Calculated properties

ruthenium monoaluminide (space group No. 221), Br in an interstitial position (Brᵢ), under 1 bar each of HBr and H2, if no compound forms
functional: RPBE on rescaled r²SCAN geometries
remark: not checked against measurements; the small cell strains the interstitial, raising its energy
log₁₀ ceq (dissolved Br atoms per host atom, T = 100 °C): -106.6
log₁₀ ceq (dissolved Br atoms per host atom, T = 400 °C): -61.6
log₁₀ ceq (dissolved Br atoms per host atom, T = 800 °C): -40.6

pentatitanium trisilicide (space group No. 193), Br in an interstitial position (Brᵢ), under 1 bar of Br2, if no compound forms
functional: r2SCAN
remark: not checked against measurements
log₁₀ ceq (dissolved Br atoms per host atom, T = 100 °C): -3.2
log₁₀ ceq (dissolved Br atoms per host atom, T = 400 °C): -4.4
log₁₀ ceq (dissolved Br atoms per host atom, T = 800 °C): -4.9